Compound & Case & Theory & Remark & Result \\
\hline
In-Ga-Zn oxide (amorphous, 1:3:6 metal atomic ratio) & Zn atom (bonded to 4 O at 1.93 to 2.02 Å) (the lower in coupling of 2 such), no defects, quench #7 & HSE06 on r²SCAN geometries & such values missed their lab check; a learned potential made the glass & ⁶⁷Zn C_Q 10.4 MHz \\
amorphous In-Zn-O with In:Zn = 1:3 & Zn atom (bonded to 4 O; 2.60 Å from the defect) at an O vacancy holding one H (charge -1; as H on metal; the missing O was bonded to 2 In and 2 Zn; nearest metals Zn at 1.9 Å, In at 1.9 Å, Zn at 2.1 Å, In at 2.4 Å and Zn at 2.7 Å) & DFT-r2SCAN & such values missed their lab check; a learned potential made the glass; it may ionize in a larger cell; metals trap two of the electrons, and in HSE06 such forms are almost never as stable as charge +1 & ⁶⁷Zn C_Q -16.0 MHz; η$_{Q}$ 0.82 \\
amorphous In-Zn-O with In:Zn = 1:5 & Zn atom (bonded to 4 O at 1.88 to 2.03 Å), no defects, quench #3 & HSE06 on r²SCAN geometries & such values missed their lab check; a learned potential made the glass & ⁶⁷Zn C_Q 34.3 MHz \\
amorphous Ga-Zn-O with Ga:Zn = 1:5 & Zn atom (bonded to 4 O; 2.85 Å from the defect) at an O vacancy holding one H (charge +1; as H on metal; the missing O was bonded to 1 Ga and 3 Zn; nearest metals Zn at 1.9 Å, Ga at 2.0 Å, Zn at 2.0 Å, Zn at 2.4 Å and Zn at 3.1 Å) & HSE06 on r²SCAN geometries & such values missed their lab check; a learned potential made the glass & ⁶⁷Zn C_Q -29.1 MHz \\
In-Ga-Zn oxide (amorphous, 2:1:3 metal atomic ratio) & Zn atom (bonded to 4 O; 3.43 Å from the defect) at an O vacancy (charge +2; the missing O was bonded to 1 In, 1 Ga and 2 Zn; nearest metals Zn at 2.2 Å, Ga at 2.3 Å, Zn at 2.4 Å, In at 2.6 Å and Zn at 3.4 Å) & DFT-r2SCAN & such values missed their lab check; a learned potential made the glass; the sign means little, as η is near 1 & ⁶⁷Zn C_Q 18.4 MHz; η$_{Q}$ 0.94 \\
amorphous Ga-Zn oxide (Ga:Zn = 1:2) & Zn atom (neighbours O at 1.96, 1.97, 2.02 and 2.06 Å; nearest metal Zn at 2.86 Å; 3.05 Å from the defect) at interstitial H (charge +1; as a hydroxyl; nearest metals Zn at 2.3 Å, Zn at 2.4 Å, Ga at 2.6 Å, Zn at 2.7 Å and Zn at 3.1 Å) & DFT-r2SCAN & such values missed their lab check; a learned potential made the glass; includes a lasting rearrangement of the glass & ⁶⁷Zn C_Q -15.8 MHz; η$_{Q}$ 0.64 \\
amorphous In-Zn-O with In:Zn = 1:2 & Zn atom (bonded to 4 O at 1.93 to 2.07 Å), no defects, quench #5 & DFT-r2SCAN & such values missed their lab check; a learned potential made the glass & ⁶⁷Zn C_Q -16.2 MHz; η$_{Q}$ 0.57 \\
amorphous Ga-Zn oxide (Ga:Zn = 1:1) & Zn atom (bonded to 4 O at 1.87 to 2.21 Å), defect-free, quenched sample 7 & HSE06 on r²SCAN geometries & such values missed their lab check; a learned potential made the glass & ⁶⁷Zn C_Q 34.6 MHz \\
amorphous InGaZnO4 & Zn atom (bonded to 4 O; 3.27 Å from the defect) at an O vacancy with one H 2.2 Å away (charge -1; as H on metal; the missing O was bonded to 1 Ga and 2 Zn; the metals nearest to the vacant site are Zn at 1.6 Å, Ga at 1.7 Å, Zn at 1.7 Å, Zn at 2.7 Å and Zn at 3.3 Å) & DFT-r2SCAN & such values missed their lab check; a learned potential made the glass; it may ionize in a larger cell; metals trap two of the electrons, and in HSE06 such forms are almost never as stable as charge +1; the sign means little, as η is near 1 & ⁶⁷Zn C_Q 12.1 MHz; η$_{Q}$ 0.92 \\